First-principles data

We ran optB86b-vdW on rhombohedral silver bismuth sulfide (R3̄m) and found that its mass per unit volume is 7.20 g cm⁻³ and its formation energy ΔE_cp relative to the most competing phases is -2 meV/atom. When AgBiS2 (matildite, P-3m1) is measured, the density is 6.9 g/cm³ (specific gravity of mineral).

When Mn3WSe6 (R3) is calculated with r2SCAN, the ΔH_f is -0.6 eV/atom.

We ran RPA, on RPBE's structures on the (100) facet of tetragonal NiIr₃Si₂ (P4̄m2) and found that its CO adsorption energy (RPA) is -1.75 eV.

When HfZr4N6 (Cmcm) is calculated with r2SCAN, the E_surf for the lowest-energy termination of the most easily formed face in the N-rich limit is 1.33 J m-2 and the work function of the most stable termination of the lowest-energy surface in the N-rich limit is 3.92 eV.

We ran r2SCAN on orthorhombic Ba₄In₆O₁₃ (Iba2) and found that its equilibrium crystal shape (ECS) elongation is 1.15.

When orthorhombic SrNi₂Cd (Pmma) is calculated with r2SCAN, the average volume per atom is 20 A^3/atom.

When monoclinic MnIn₃₁Sn₁₆Se₁₆ (P2) is calculated with r2SCAN+rVV10, the bulk modulus B is 42 GPa.

We ran r2SCAN on Zr6O (P-31m) and found that its mass per unit volume is 6.53 g cm⁻³, its formation energy ΔE_cp relative to the most competing phases is 15 meV/atom, its cohesive energy is 6.14 eV/atom and its density of states at the Fermi level is 0.57 per eV per atom.

We ran r2SCAN on orthorhombic Ca₂ZnO₃ (Cmc2₁) and found that its mass per unit volume is 3.65 g cm⁻³, its formation energy ΔE_cp relative to the most competing phases is 100 meV/atom and its cohesive energy is 4.95 eV/atom.

When monoclinic Fe₃Al₈ (C2/c) is calculated with r2SCAN, the rms Fermi velocity is 2.15 10⁵ m/s, the Drude plasma frequency for E ∥ a is 1.22 eV, the ħω_p,b is 1.47 eV and the plasma frequency ω_p along c is 1.66 eV.

We ran RPBE on monoclinic ScZr₅N₆ (C2/m) and found that its DFT (RPBE) adsorption energy for H* is -0.11 eV, its *OH adsorption energy ΔE from RPBE is -1.393 eV and its ΔE(*H) − ΔE(*OH) (GGA-RPBE) is 1.28 eV.

When a neutral Se vacancy defect (Vac_{Se}) in orthorhombic Na₂ZnSe₂ (Ibam) (μ_Se at the Se-rich limit) is calculated with r2SCAN+rVV10, the E_f is 3.2 eV.

When monoclinic Ca₂BeAsP (C2/m) is calculated with r2SCAN+rVV10, the total magnetic moment per atom is 0.0 μ_B/atom.

We ran HSE06 on monoclinic NiFe₈Ga₇Te₈O₄₈ (C2) and found that its mass per unit volume is 6.12 g cm⁻³ and its formation energy ΔE_cp relative to the most competing phases is 80 meV/atom.

We ran r2SCAN+rVV10 on stumpflite (PtSb) and found that its bulk modulus B is 144 GPa.

We ran r2SCAN on the (100) facet of tetragonal SmCuAl₃ (I4mm) and found that its E_surf is 1.5 J m-2.